Simulation summary

r2SCAN on PBEsol geometries run on tungsten in Im-3m, randomly placed Br atoms on W sites, c = 3.0/100 per lattice site finished: approximate W share of the projected DOS at the Fermi level = 99 %, approximate Br share of the projected DOS at the Fermi level = 1 %